Calculated properties

## alpha-germanium telluride (R3m, No. 160), (112̄0)-oriented surface, film thickness 8.4 Å
r²SCAN results
specific surface energy: 0.3 J m-2

## ScGe2SbSe5 (P3m1), sheet, 1 layer
LDA results
remark: doubtful
ionisation energy: 5.2 eV

## Ga₂NP (P3m1, No. 156)
PBEsol results
formation enthalpy: -0.2 eV atom⁻¹

## WMoSSe3 (Pmn21), neutral Se vacancy (site 3 of 3), 24-atom cell
rVV10 results
mean outward NN displacement Δr around the defect: -0.058 angstrom
max. displacement of host atoms: 0.070 angstrom

## Ni₂P₂Se₅S, isolated sheet
PBE results
remark: not the ground state
mean distance to the closest neighbouring atom: 2.242 angstrom
distance between the outermost atomic planes: 3.186 angstrom
a: 6.101 angstrom
b lattice parameter: 10.64 angstrom
average nearest-neighbor distance for sulfur atoms: 2.073 angstrom
average nearest-neighbor distance for selenium atoms: 2.240 angstrom

## MoP2 (C2/m)
PET-OMAD-S (machine-learned potential) results
softest optical mode frequency at q = 0 (negative if unstable): 178.4 cm-1

## ordered Ga₀.₅Al₀.₅ (Pm, No. 6)
PBEsol results
electronic density of states near the Fermi level (within about 0.4 eV): 0.377 states/eV per atom

## orthorhombic copper germanium selenide, (010)-oriented surface, film thickness 11.9 Å
PBEsol results
remark: doubtful
electronic density of states near the Fermi level (within about 0.2 eV): 0.163 states/eV per atom